Calculated properties

formula & symmetry & method & result \\
\hline
MgHg3S2Se2 & R3m & HSE06 & formation enthalpy -0.58 eV/atom \\
InGaBAlSb4 & Pm & PET-OMAD-S (machine-learned potential) & min. optical phonon freq. at Γ (imag. as negative) 32.40 cm⁻¹ \\